Calculated properties

When gaseous SiFClBrI (name: bromochlorofluoroiodosilane) is calculated with binary-encounter-Bethe (BEB) theory on G0W0 levels//ωB97X-D3(BJ) (remark: not checked against measurements), the total electron impact ionisation cross-section at 12 eV is 0.565 Å², the total electron impact ionisation cross-section at 15 eV is 2.81 Å², the total electron impact ionisation cross-section at 20 eV is 6.60 Å², the total electron impact ionisation cross-section at 30 eV is 11.6 Å², the total electron impact ionisation cross-section at 50 eV is 15.3 Å² and the total electron impact ionisation cross-section at 70 eV is 15.8 Å².
We ran binary-encounter-Bethe (BEB) theory on G0W0 levels//ωB97X-D3(BJ) on gaseous InBr3(thf) (name: tribromo(tetrahydrofuran)indium) (remark: not checked against measurements) and found that its total electron impact ionisation cross-section at 12 eV is 1.57 Å², its total electron impact ionisation cross-section at 15 eV is 5.54 Å², its total electron impact ionisation cross-section at 20 eV is 12.0 Å², its total electron impact ionisation cross-section at 30 eV is 20.7 Å², its total electron impact ionisation cross-section at 50 eV is 27.5 Å² and its total electron impact ionisation cross-section at 70 eV is 28.7 Å².
When gaseous BCl2(OMe) (name: dichloro(methoxy)borane) is calculated with binary-encounter-Bethe (BEB) theory on G0W0 levels//ωB97X-D3(BJ) (remark: not checked against measurements), the total electron impact ionisation cross-section at 12 eV is 0.0361 Å², the total electron impact ionisation cross-section at 15 eV is 1.24 Å², the total electron impact ionisation cross-section at 20 eV is 4.01 Å², the total electron impact ionisation cross-section at 30 eV is 8.20 Å², the total electron impact ionisation cross-section at 50 eV is 11.8 Å² and the total electron impact ionisation cross-section at 70 eV is 12.6 Å².
When gaseous InF2 (name: indium difluoride) is calculated with binary-encounter-Bethe (BEB) theory on G0W0 levels//ωB97X-D3(BJ) (remark: not checked against measurements), the total electron impact ionisation cross-section at 12 eV is 0.103 Å², the total electron impact ionisation cross-section at 15 eV is 0.461 Å², the total electron impact ionisation cross-section at 20 eV is 1.63 Å², the total electron impact ionisation cross-section at 30 eV is 3.41 Å², the total electron impact ionisation cross-section at 50 eV is 5.48 Å² and the total electron impact ionisation cross-section at 70 eV is 6.31 Å².